Computed values

| Formula | Symmetry | System | Method | Remark | Result |
|---|---|---|---|---|---|
| gaseous Fe(C8H7F3NOS)2 (C8H7F3NOS has SMILES Cc1nc(C=C([O-])C(F)(F)F)sc1C) | - | corresponding to the crystal of space group C2/c with a primitive cell of 4 formula units | rev-vdW-DF2 | - | net dipole moment 8.24 D; lowest harmonic frequency 15 cm-1; average iron–oxygen bond length 1.901 Å; average iron–nitrogen bond length 2.020 Å |
| the aqueous cleavage of the Si-Ge bond of Si(GeH3)3-GeH3 (a cluster model of SiGe) by water (helped by H3PO4) | - | 3 further explicit waters, etchant at 1 mol/L, direct path with no adduct | r2SCAN-D4/SMD//B3LYP-D4 | this method missed its lab check; no saddle was found, so a constrained structure stands in for it | G(TS1) − G(separated reactants) at 25 °C (forming Si–O and breaking Si–Ge with H transfer) 144.2 kJ mol⁻¹ |
| ordered Hf₀.₅Zr₀.₅O₂ | Pc, No. 7 | substitutional Al on the Zr site neighboring substitutional N on the O site, polar orthorhombic phase, Hf and Zr in alternate (001) planes, charge +1, spin 1/2, on the O site with 1 Hf and 2 Zr at a mean 2.11 Å, about C1 symmetry, nucleus: O with 1 N at 1.41 Å, 1 Zr at 2.16 Å and 1 Hf at 2.26 Å, 1.41 Å from the atom with the most spin | r2SCAN on HSE06 geometries | - | e²qQ/h for ¹⁷O -11.8 MHz; ∫(ρ↑ − ρ↓) dV over the atom's Voronoi cell 0.099 electrons |
| Hf(OH)₃-NH₂ (solvent: water) | - | reactant, before attack at the bond written as a dash | ωB97M-V/SMD//B3LYP-D4 | - | WBI of the Hf–N bond to the leaving group 0.94; q_IAO(central Hf) 1.83 e; net atomic charge of the leaving N from IAO population analysis -1.02 e; highest occupied MO energy -9.414 eV; energy of the lowest unoccupied molecular orbital (which may be diffuse) 0.663 eV |
| gaseous Al(iBu)Cl2 | - | name: dichloro(isobutyl)aluminium | binary-encounter-Bethe (BEB) theory on G0W0 levels//ωB97X-D3(BJ) | not checked against measurements | kiz (Maxwellian, Te = 2 eV) 3.5e-16 m³/s; kiz (Maxwellian, Te = 3 eV) 3.5e-15 m³/s; kiz (Maxwellian, Te = 5 eV) 2.6e-14 m³/s; kiz (Maxwellian, Te = 10 eV) 1.4e-13 m³/s |
| amorphous In-Zn-O with In:Zn = 5:1 | - | In atom (bonded to 6 O at 2.12 to 2.34 Å) (the 3rd highest in coupling of 3 such), quenched sample no. 4, free of defects | r2SCAN with semicore states | such values missed their lab check, which had only other elements; a learned potential made the glass; the sign means little, as η is near 1 | ¹¹⁵In C_Q -193 MHz |
| Co(CO)₃(NO)* → Co(CO)₂(NO)* + CO* over CoSi(100) terminated by Co and Si, CO precoverage 3.4 nm⁻² | - | periodic surface cell of 1.17 square nanometres | harmonic transition-state theory on RPBE//rev-vdW-DF2 | no saddle, as the path falls straight to the products; may be too fast, as any rise to the separated fragments isn't counted; further bonds break past the saddle | log10 of the probability of reaction per impinging gas molecule at 300 °C, provided the layer does not block it -8.4 |
| GaSb | - | substitutional Mn on the Ga site, charge state -1, 5 unpaired electrons, free-carrier scattering neglected, defect concentration 1 × 10²⁰ cm⁻³ | PBEsol (partly with r2SCAN force constants) + T-matrix and Boltzmann transport | the same calculation in r2SCAN missed its lab check on dopants that give free carriers; the defect's scattering is probably a little low; leaves out scattering by the defect's spin or reorientation; the host's gap nearly or wholly closes in this functional | κL (300 K, boundary MFP 20 nm) 3.40 W m⁻¹ K⁻¹; κL (300 K, boundary MFP 100 nm) 6.52 W m⁻¹ K⁻¹; κL (300 K, boundary MFP 1000 nm) 11.4 W m⁻¹ K⁻¹ |
| fluorinated m-ZrO₂(1̄11) with F density 18.0 nm⁻² | - | etch step HF(g) → F (on 1 Zr) + H (on 1 O), with the surface's Zr-F and Zr-F formed, and O-Zr and Zr-F parted (HF splitting its H-F bond, starting over Zr and O), lateral cell size: 1.33 nm² | r2SCAN+rVV10 | not checked against measurements; the surface is metastable, as it has a lower form | ΔE_ads prior to reaction (< 0 when bound) -0.79 eV; energy of the product state with respect to the non-interacting reactants -0.02 eV |
| amorphous multicomponent oxide with In, Ga and Zn cations in a mole ratio of 1:1:2 | - | Zn atom (bonded to 4 O; 3.29 Å from the defect) at interstitial H (charge -1; as a hydroxyl; nearest metals Zn at 2.4 Å, Zn at 2.5 Å, Zn at 2.6 Å, Zn at 2.7 Å and In at 2.8 Å) | HSE06 on r2SCAN geometries | such values missed their lab check; a learned potential made the glass; it may ionize in a larger cell; metals trap two of the electrons, and in HSE06 such forms are almost never as stable as charge +1 | ⁶⁷Zn quadrupolar coupling constant C_Q -21.4 MHz |
| hydroxylated hexagonal La2O3(0001), with 10.0 OH per nm² | - | reaction O-H* + La(iPrCp)3 → O-La(iPrCp)2* + iPrCpH (first ligand exchange), 1.20 nm² cell | r2SCAN+rVV10 | crowded by its periodic images | ZPE contribution to the surface reaction barrier Ea, referenced to the adsorbed reactant -0.09 eV; ΔE_ZPE of the TS with respect to the separated reactants -0.12 eV |
| MgZn3Se4 | P-43m | Rh on Zn's site, an ordered alloy | r2SCAN | - | r_min(Rh–Se), charge state q = +2 2.40 Å; off-center distance of the Rh dopant, charge state +2 0.02 Å; r_min(Rh–Se), charge state q = +1 2.45 Å; off-center distance of the Rh dopant, charge state +1 0.02 Å; r_min(Rh–Se), charge state q = 0 2.52 Å; off-center distance of the Rh dopant, charge state 0 0.01 Å |